First-principles data

We ran r2SCAN with semicore states on an O atom (bonded to 2 In and 1 Zn at 2.03 to 2.11 Å) in amorphous In-Zn oxide (In:Zn = 2:1) (defect-free, quenched sample 3) (remark: such values missed their lab check; a learned potential made the glass) and found that its C_Q(¹⁷O) is 5.27 MHz.
When an O atom (bonded to 2 Ga and 1 Zn; 2.90 Å from the defect) at interstitial H (charge -1; as a hydroxyl; nearest metals Ga at 2.5 Å, Ga at 2.6 Å, Zn at 2.6 Å, Zn at 2.9 Å and Zn at 3.4 Å) in Ga-Zn-O in the amorphous phase (Ga:Zn at. ratio 1:1) is calculated with HSE06 on r2SCAN geometries (remark: such values missed their lab check; a learned potential made the glass; metals trap two of the electrons; includes a lasting rearrangement of the glass), the C_Q(¹⁷O) is 4.54 MHz.
When an O atom (bonded to 2 In, 1 Ga and 1 Zn; 3.03 Å from the defect) at an O vacancy holding two H (charge +2; as one H on metal and a hydroxyl; the missing O was bonded to 1 In, 2 Ga and 1 Zn; nearest metals Ga at 1.7 Å, Zn at 2.0 Å, In at 2.2 Å, Ga at 2.9 Å and In at 3.8 Å) in amorphous mixed oxide of indium, gallium and zinc in the atomic proportions 2:1:1 is calculated with HSE06 on r2SCAN geometries (remark: such values missed their lab check; a learned potential made the glass; the sign means little, as η is near 1), the C_Q(¹⁷O) is -2.13 MHz.
We ran DFT-r2SCAN on an O atom (neighbours Zn at 1.90 Å (which has 3 O), Ga at 1.90 Å (4 O), Zn at 2.02 Å (4 O); 3.12 Å from the defect) at an O vacancy with one H 3.7 Å away (charge -1; as H on metal; the missing O was bonded to 2 Ga and 1 Zn; the metals nearest to the vacant site are Zn at 1.4 Å, In at 1.9 Å, Zn at 2.3 Å, Ga at 3.0 Å and Zn at 3.3 Å) in amorphous mixed oxide of indium, gallium and zinc in the atomic proportions 1:1:2 (remark: such values missed their lab check; a learned potential made the glass; metals trap two of the electrons, and in HSE06 such forms are almost never as stable as charge +1) and found that its C_Q(¹⁷O) is 2.91 MHz and its electric field gradient asymmetry parameter is 0.48.
When an O atom (bonded to 1 In and 3 Zn; 3.69 Å from the defect) at interstitial H (charge +1; as a hydroxyl; nearest metals Zn at 2.2 Å, Zn at 2.5 Å, In at 2.6 Å, In at 2.6 Å and In at 2.8 Å) in In-Zn-O in the amorphous phase (In:Zn at. ratio 1:2) is calculated with LAK on r2SCAN geometries (remark: such values missed their lab check; a learned potential made the glass), the C_Q(¹⁷O) is 2.09 MHz.
We ran r2SCAN with semicore states on an O atom (bonded to 2 In and 2 Zn at 1.97 to 2.31 Å) in In-Zn-O in the amorphous phase (In:Zn at. ratio 1:1) (quenched structure 5, no defects) (remark: such values missed their lab check; a learned potential made the glass; the sign means little, as η is near 1) and found that its C_Q(¹⁷O) is 2.51 MHz.
We ran LAK on r2SCAN geometries on an O atom (bonded to 2 In, 1 Ga and 1 Zn; 2.78 Å from the defect) at an O vacancy holding two H (charge +2; as one H on metal and a hydroxyl; the missing O was bonded to 2 In and 2 Zn; nearest metals In at 2.1 Å, In at 2.2 Å, Zn at 2.6 Å, Zn at 3.1 Å and Zn at 3.2 Å) in amorphous mixed oxide of indium, gallium and zinc in the atomic proportions 2:1:3 (remark: such values missed their lab check; a learned potential made the glass) and found that its C_Q(¹⁷O) is -2.35 MHz.
When an O atom (bonded to 3 Ga; 2.83 Å from the defect) at an O vacancy (charge 0; the missing O was bonded to 3 Ga; nearest metals Ga at 1.4 Å, Ga at 1.7 Å, Ga at 2.5 Å, Ga at 3.3 Å and Ga at 3.4 Å) in amorphous Ga2O3 is calculated with DFT-r2SCAN (remark: such values missed their lab check; a learned potential made the glass), the C_Q(¹⁷O) is 6.66 MHz and the electric field gradient asymmetry parameter is 0.36.